We ran r²SCAN molecular dynamics on the recoil ejection of F from the surface of initially bare Si(100), with buckled dimers (p(2×2)), then modified (added HF: 3.4 per nm²) (kick along the outward normal to the F atom, which has 1 F-Si bond to the surface and is outermost, 1.18 nm² cell at 0 K) (remark: not checked against measurements) and found that its outward E$_{kin}$ of F after escape (estimate for 6.819 eV recoil) is 0.16 eV and its outward E$_{kin}$ of F after escape (estimate for 8.42 eV recoil) is 2.06 eV.